Calculated properties

At the PBEsol level, Ba3Ti2S6 (space group I4/mmm) (+1% biaxial strain in the (001) plane) (remark: without LO-TO splitting) shows an ω_max(Γ) of 391 cm-1.
According to r2SCAN, CdBeZn₂S₄ (space group P3m1) (remark: without LO-TO splitting) has an ω_max(Γ) of 590 cm-1.